DFT results

formula & symmetry & case & functional & remark & mean transverse strain [%] \\
\hline
rhombohedral ZnHgSSe & No. 160 & -1% uniaxial deformation along [0001] & PBEsol & - & 0.306 \\
GeTi3O8 & P312 & -1.5% uniaxial strain along [0001] & PBEsol & - & 0.577 \\
tetragonal ordered Sn$_{0.1}$Si$_{0.4}$Ge$_{0.5}$ & No. 82 & +1% uniaxial deformation along [001] & r2SCAN & - & -0.261 \\
AlB5N6 & P-62m & -1.5% uniaxial strain along [1-100] & r2SCAN+D3(BJ) & - & 0.248 \\
trigonal Ni$_{3}$PtFe$_{8}$ & No. 164 & -1.5% uniaxial deformation along [0001] & PBEsol & - & 0.429 \\
W6ZnSiSe6 & P-6 & +0.75% uniaxial strain along [0001] & PBE & - & -0.251 \\
ilmenite-type MnGeO3 & R-3 & -2.4% uniaxial strain along [0001] & r2SCAN & - & 0.560 \\
tetragonal Ga$_{2}$AlYN$_{4}$ & No. 82 & +0.8% uniaxial deformation along [001] & r2SCAN & - & -0.314 \\
WVSe4 & P-6m2 & -0.75% uniaxial strain along [1-100] & PBE+D3(BJ) & - & 0.143 \\
rhombohedral In$_{6}$PAs$_{4}$Sb & No. 146 & -0.5% uniaxial deformation along [1$\bar{1}$00] & PBE & - & 0.146 \\
alpha-cristobalite SiO2 & P41212 & -2% uniaxial strain along [001] & PBEsol & - & -0.315 \\
monoclinic TiMoSe$_{3}$Te & No. 11 & -0.5% uniaxial deformation along [100] & rev-vdW-DF2 & - & 0.206 \\
tetragonal Ru$_{2}$YP$_{2}$ & No. 139 & -1% uniaxial deformation along [001] & r2SCAN & - & 0.196 \\
trigonal CaLi$_{2}$SiO$_{4}$ & No. 152 & -1.2% uniaxial deformation along [0001] & PBEsol & - & 0.356 \\
tetragonal ordered Cd$_{0.5}$Hg$_{0.5}$S & No. 115 & +2% uniaxial deformation along [110] & PBEsol & - & -0.859 \\
Ti8C5 & R-3m & +0.75% uniaxial strain along [0001] & PBE & - & -0.132 \\
tetragonal Ni$_{6}$PtMn & No. 123 & +2% uniaxial deformation along [110] & PBEsol & - & -0.600 \\
hexagonal VNb$_{2}$Ta$_{3}$N$_{6}$ & No. 174 & +1% uniaxial deformation along [0001] & PBE & - & -0.189 \\
PtNiAl3 & P3m1 & -1.6% uniaxial strain along [1-100] & PBE & - & 0.434 \\
CoAg2Al5 & P-3m1 & -0.8% uniaxial strain along [0001] & PBE & - & 0.239 \\
hexagonal close-packed Tc & - & +1.2% uniaxial deformation along [1$\bar{1}$00] & PBEsol & - & -0.368 \\
γ-WO$_{3}$ & - & -1.6% uniaxial deformation along [001] & PBE & doubtful: the cells may differ in a second way, such as a distortion that only some of them made, so their differences needn't come from the stated change & 0.327 \\
rhombohedral AlGaO$_{3}$ & No. 148 & -3% uniaxial deformation along [11$\bar{2}$0] & PBE & - & 0.905 \\
rhombohedral ZrSiC$_{2}$ & No. 160 & +0.75% uniaxial deformation along [0001] & r2SCAN & - & -0.188 \\